Computed values

A substitutional Ag impurity at the Si site in 4H-SiC (polytype 4H, Si h-site, defect charge -1, spin 2S = 2) was studied in HSE06 (remark: rough, as its electronic state depends on the k-points; the force constants are rough), where its on-site force constant of Ag (softest direction) equals 10.2 eV/Å², its on-site force constant of Ag (intermediate direction) equals 11.5 eV/Å² and its on-site force constant of Ag (stiffest direction) equals 14.4 eV/Å².